First-principles data

| Compound | System | Functional | Remark | E_m of the whole wall for one step, with O retained in its cation tetrahedron [mJ/m²] |
|---|---|---|---|---|
| 180° domain wall on (100) in polar orthorhombic (Pca21) HfO2 | with the tetragonal pattern kept and the polar layers shifted by half a cell, strained across the polar axis by -1.5% along a and 0% along b | r2SCAN | not checked against measurements; the saddle didn't converge | 9.7 |
| the 180° domain wall on (100) in polar orthorhombic (Pca21) ZrO2 | with the tetragonal pattern kept and the polar layers shifted by half a cell, strained across the polar axis by 0% along a and -3% along b | LDA on r2SCAN+rVV10 geometries | not checked against measurements; the saddle didn't converge | 0.4 |